[HSE06 on r2SCAN geometries] amorphous In-Ga-Zn-O (In:Ga:Zn = 5:1:6), O atom (bonded to 3 In at 2.09 to 2.23 Å), defect-free, quenched sample 6 (remark: such values missed their lab check; a learned potential made the glass): ¹⁷O quadrupole coupling constant (C_Q) = 4.88 MHz
[LAK on r2SCAN geometries] amorphous In-Ga-Zn-O (In:Ga:Zn = 3:2:1), O atom (bonded to 1 In and 2 Ga; 2.64 Å from the defect) at interstitial H (charge -1; as H on metal; nearest metals In at 1.8 Å, In at 1.9 Å, Ga at 2.9 Å, Ga at 3.0 Å and Ga at 3.1 Å) (remark: such values missed their lab check; a learned potential made the glass; usually not the lowest form at this charge; includes a lasting rearrangement of the glass): ¹⁷O quadrupole coupling constant (C_Q) = 5.87 MHz